First-principles data

According to r²SCAN ΔSCF on r²SCAN+rVV10 geometries, a C atom (bonded to 2 O and C, and to Ir of the surface) of intact adsorbed CF3COOH on bare Ir(111) (coverage 0.98 per nm²) (remark: its lab check passed, but had no case like this) has a BE(C 1s) relative to the Fermi edge with single-line experimental calibration of 286.43 eV.
At the PBEsol ΔSCF on r²SCAN+rVV10 geometries level, a C atom (bonded to 3 H and C; one of 8 alike) of intact adsorbed Hf(OiPr)4 on hydroxylated α-Al2O3(0001), with 15.3 bridging OH per nm² (coverage 0.73 per nm²) (remark: its lab check passed, but had no case like this) shows a C 1s core ionization energy (relative to the vacuum level of the surface with no adsorbate, calibrated using one experimental peak) of 289.32 eV.
At the RPBE ΔSCF on r²SCAN+rVV10 geometries level, a C atom (bonded to 2 O and C) of intact adsorbed EtCOOH on Mo(110) surface with a 1/2 ML (2×1) oxygen overlayer in threefold sites (surface coverage 0.89 nm⁻²) (remark: its lab check passed, but had no case like this) shows a BE(C 1s) relative to the Fermi edge with single-line experimental calibration of 287.32 eV.
At the r²SCAN ΔSCF on r²SCAN+rVV10 geometries level, a C atom (in C4F6; bonded to 2 C and F) of reacted hexafluorobutadiene (turned into C5H3F6 (with CH3 from the slab, on Si)) on trimethylsilylated α-cristobalite SiO₂(101) (2.4 OSiMe3/nm², 2.4 OH/nm²) (surface coverage 0.61 nm⁻²) (remark: its lab check passed, but had no case like this; one of several forms of this termination; other products may be lower) shows a C 1s core ionization energy (relative to the vacuum level of the surface with no adsorbate, calibrated using one experimental peak) of 292.36 eV.
According to PBEsol ΔSCF on r²SCAN+rVV10 geometries, a C atom (in CH3; bonded to 3 H, and to O of the surface) of reacted CH2 (turned into CH3 (with H from the slab, on O)) on HfO₂(-111) (monoclinic, hydroxylated, 2.3 terminal OH nm⁻² + 2.3 bridging OH nm⁻²) (surface coverage 0.76 nm⁻²) (remark: its lab check passed, but had no case like this; other products may be lower) has a C 1s core ionization energy (relative to the vacuum level of the surface with no adsorbate, calibrated using one experimental peak) of 290.90 eV.
At the r²SCAN ΔSCF on r²SCAN+rVV10 geometries level, a C atom (in C5HF6O2; bonded to H and 2 C) of reacted hexafluoroacetylacetone (enol) (split into C5HF6O2 (on Zr) and H (on O)) on clean m-ZrO₂(-111) (surface coverage 0.75 nm⁻²) (remark: its lab check passed, but had no case like this; other products may be lower) shows a C 1s core ionization energy (relative to the vacuum level of the surface with no adsorbate, calibrated using one experimental peak) of 290.31 eV.
At the HSE06 ΔSCF on r²SCAN+rVV10 geometries level, a C atom (in CH2O2; bonded to H and 2 O, and to Si of the surface) of reacted HCOOH (inserted into a surface Si-Si bond) on Si(100)-(2×1) with every dimer capped by one OH and one H, the OH groups aligned on one side of the row (surface coverage 0.85 nm⁻²) (remark: other products may be lower) shows a C 1s core ionization energy (relative to the vacuum level of the surface with no adsorbate, calibrated using one experimental peak) of 291.71 eV.
According to RPBE ΔSCF on r²SCAN+rVV10 geometries, a C atom (bonded to H and 2 C, and to O of the surface) of intact adsorbed benzaldehyde on Ru(0001), with a quarter layer of O in hcp hollows (2×2) (coverage 0.99 per nm²) (remark: its lab check passed, but had no case like this; a bond of the surface opens) has a BE(C 1s) relative to the Fermi edge with single-line experimental calibration of 285.80 eV.
At the PBEsol ΔSCF on r²SCAN+rVV10 geometries level, a C atom (bonded to O and Co, and to 2 Ru and Al of the surface; one of 3 alike) of intact adsorbed dicobalt hexacarbonyl tert-butylacetylene on bare RuAl(110) (coverage 1.00 per nm²) (remark: its lab check passed, but had no case like this; at best metastable, as a reacted form is lower) shows a BE(C 1s) relative to the Fermi edge with single-line experimental calibration of 285.52 eV.
At the PBEsol ΔSCF on r²SCAN+rVV10 geometries level, a C atom (bonded to 3 H and N; one of 8 alike) of intact adsorbed Hf(NMe2)4 on bare amorphous InGaZnO4 (coverage 0.86 per nm²) (remark: its lab check passed, but had no case like this; one small patch, and a learned potential made the glass; partly dissociated, with a bond stretched by over 18%) shows a C 1s core ionization energy (relative to the vacuum level of the surface with no adsorbate, calibrated using one experimental peak) of 291.44 eV.
According to RPBE ΔSCF on r²SCAN+rVV10 geometries, a C atom (bonded to 3 H and N; one of 2 alike) of intact adsorbed HNMe2 on clean NiSi(010) (Pnma setting, b the shortest axis) (surface coverage 0.89 nm⁻²) (remark: its lab check passed, but had no case like this; the thin slab distorts; the surface is metastable, as it has a lower form) has a BE(C 1s) relative to the Fermi edge with single-line experimental calibration of 286.30 eV.
According to PBEsol ΔSCF on r²SCAN+rVV10 geometries, a C atom (in C4F4; bonded to 2 F and C) of reacted hexafluorobutadiene (split into 2 × F (on Al) and C4F4 (on Al and Ni)) on bare NiAl(110) (coverage 1.08 per nm²) (remark: its lab check passed, but had no case like this; other products may be lower) has a BE(C 1s) relative to the Fermi edge with single-line experimental calibration of 287.96 eV.
At the HSE06 ΔSCF on r²SCAN+rVV10 geometries level, a C atom (in C6H18N3Zr; bonded to 3 H and N; one of 6 alike) of the adsorbed product of the step O-H* + Zr(NMe2)4 → O-Zr(NMe2)3* + HNMe2 on hydroxylated (0001) slab of wurtzite ZnO (bridging OH: 5.6 nm⁻²) (surface coverage 0.92 nm⁻²) (remark: its lab check passed, but had no case like this; the slab has an unscreened polarization field; the slab's own field lowers the top's lines by roughly 0.2 eV against the substrate's; the product may have lower forms) shows a C 1s core ionization energy (relative to the vacuum level of the surface with no adsorbate, calibrated using one experimental peak) of 288.67 eV.
At the PBEsol ΔSCF on r²SCAN+rVV10 geometries level, a C atom (in C6H18HfN3; bonded to 3 H and N; one of 6 alike) of the adsorbed product of the step O-H* + Hf(NMe2)4 → O-Hf(NMe2)3* + HNMe2 on hydroxylated (0001) surface of hexagonal La₂O₃ with 10.0 OH groups per nm² (surface coverage 0.83 nm⁻²) (remark: its lab check passed, but had no case like this; one of several forms of this termination; the surface is metastable, as it has a lower form; the product may have lower forms; a little less sure, as it converged slowly) shows a C 1s core ionization energy (relative to the vacuum level of the surface with no adsorbate, calibrated using one experimental peak) of 288.86 eV.
According to r²SCAN ΔSCF on r²SCAN+rVV10 geometries, a C atom (bonded to 3 H and C) of intact adsorbed BuSH on bare Cu(111) (coverage 1.14 per nm²) (remark: its lab check passed, but had no case like this; the hole is probably overscreened in this small cell) has a BE(C 1s) relative to the Fermi edge with single-line experimental calibration of 284.83 eV.
At the HSE06 ΔSCF on r²SCAN+rVV10 geometries level, a C atom (bonded to 3 H and Si) of gaseous diethoxy(methyl)silane (SiHMe(OEt)2) (isolated molecule) shows a C 1s binding energy (referenced to the vacuum level, calibrated to one measured line) of 290.04 eV and a ΔBE(C 1s) vs. gas-phase CH₄ (reference C bonded to 4 H) of -0.80 eV.
At the r²SCAN ΔSCF on r²SCAN+rVV10 geometries level, a C atom (in C10H9Ru; bonded to H, 2 C and Ru; one of 9 alike) of the adsorbed product of the step RuCp2 → C10H9Ru* + H* (RuCp2 dissociates at a C-H bond of a ring) on bare Pt(111) (coverage 0.94 per nm²) (remark: its lab check passed, but had no case like this; the program warned about the relaxation's electronic state; the product may have lower forms; a charge-transfer final state, so the main line may lie higher) shows a BE(C 1s) relative to the Fermi edge with single-line experimental calibration of 284.82 eV.
According to r²SCAN ΔSCF on r²SCAN+rVV10 geometries, a C atom (bonded to O and 2 C, and to Rh of the surface) of intact adsorbed acetone on bare Rh(111) surface (surface coverage 1.01 nm⁻²) has a BE(C 1s) relative to the Fermi edge with single-line experimental calibration of 284.79 eV.
At the PBEsol ΔSCF on r²SCAN+rVV10 geometries level, a C atom (bonded to 3 H and Si; one of 2 alike) of intact adsorbed SiMe2(NMe2)2 on TiSi₂(001) (Strukturbericht C54, clean surface) (surface coverage 0.64 nm⁻²) (remark: its lab check passed, but had no case like this; the thin slab distorts; the surface is metastable, as it has a lower form; the hole is probably overscreened in this small cell) shows a BE(C 1s) relative to the Fermi edge with single-line experimental calibration of 285.09 eV.
According to RPBE ΔSCF on r²SCAN+rVV10 geometries, a C atom (bonded to 2 H and 2 C; one of 2 alike) of intact adsorbed 3-hexyne on clean TiN(100) slab (surface coverage 0.86 nm⁻²) (remark: its lab check passed, but had no case like this; a bond of the surface opens; the hole is probably overscreened in this small cell) has a BE(C 1s) relative to the Fermi edge with single-line experimental calibration of 285.64 eV.
According to HSE06 ΔSCF on r²SCAN+rVV10 geometries, a C atom (in C2H6N; bonded to 3 H and N; one of 2 alike) of the adsorbed product of the step SiMe3(NMe2) → SiMe3* + NMe2* on clean AlN(10-10) slab (surface coverage 1.08 nm⁻²) (remark: its lab check passed, but had no case like this; the product may have lower forms) has a C 1s core ionization energy (relative to the vacuum level of the surface with no adsorbate, calibrated using one experimental peak) of 289.96 eV.
According to r²SCAN ΔSCF on r²SCAN+rVV10 geometries, a C atom (in C2H6Al; bonded to 3 H and Al) of reacted AlMe2Cl (split into C2H6Al (on W) and Cl (on W)) on bare W(110) surface (surface coverage 0.88 nm⁻²) (remark: its lab check passed, but had no case like this; other products may be lower) has a BE(C 1s) relative to the Fermi edge with single-line experimental calibration of 283.20 eV.
At the r²SCAN ΔSCF on r²SCAN+rVV10 geometries level, a C atom (bonded to O and Mo; one of 4 alike) of intact adsorbed Mo(CO)6 on uncovered, distorted (100) face of TaN in its cubic phase (surface coverage 0.65 nm⁻²) (remark: its lab check passed, but had no case like this; the thin slab distorts; the surface is metastable, as it has a lower form; the slab is probably too thin, so it may be 0.4 eV off) shows a BE(C 1s) relative to the Fermi edge with single-line experimental calibration of 286.19 eV.